First-principles data

BaCu2Al3 (P6/mmm)
functional: r²SCAN
ρ: 4.98 g/cm^3
energy relative to competing phases: 96 meV per atom
energy of cohesion: 3.67 eV/atom
DOS at E_F: 0.33 per eV per atom

SrBiSe₂F (No. 31)
functional: r2SCAN+rVV10
ρ: 6.30 g/cm^3
energy relative to competing phases: 7 meV per atom
energy of cohesion: 4.13 eV/atom

spinel zinc thioaluminate
functional: r²SCAN
ρ: 3.27 g/cm^3
energy relative to competing phases: -27 meV per atom
energy of cohesion: 4.13 eV/atom
expt.: density 3.28 g/cm³ (spinel, X-ray density)

Rb₄HfS₄ (rubidium hafnium sulfide) (No. 121)
functional: r2SCAN+rVV10
ρ: 2.81 g/cm^3
energy relative to competing phases: 137 meV per atom
energy of cohesion: 3.95 eV/atom

Ba-Ir-Au compound Ba₁₂Ir₂Au₅ (No. 6)
functional: r²SCAN
ρ: 7.10 g/cm^3
energy relative to competing phases: 74 meV per atom
energy of cohesion: 3.39 eV/atom
DOS at E_F: 0.58 per eV per atom

Zr-Ni-Ga compound Zr₂NiGa₃ (No. 8)
functional: r²SCAN
ρ: 7.52 g/cm^3
energy relative to competing phases: 20 meV per atom
energy of cohesion: 4.74 eV/atom
DOS at E_F: 0.46 per eV per atom

Ba₃OTe₂ (No. 129)
functional: r²SCAN
ρ: 4.78 g/cm^3
energy relative to competing phases: 157 meV per atom
energy of cohesion: 4.46 eV/atom

SmRuGe (samarium ruthenium germanide) (No. 129)
functional: r²SCAN
ρ: 8.69 g/cm^3
energy relative to competing phases: 33 meV per atom
DOS at E_F: 0.71 per eV per atom